SiMe3(NMe2) adsorbed on bare NiO(100), coverage 0.73 per nm², intact by r2SCAN+rVV10 (remark: no Hubbard U) => shortest N(adsorbate)-Ni(surface) bond length 2.20 Å, largest change in Si–N bond distance upon adsorption 0.061 Å, largest change in C–N bond distance upon adsorption 0.027 Å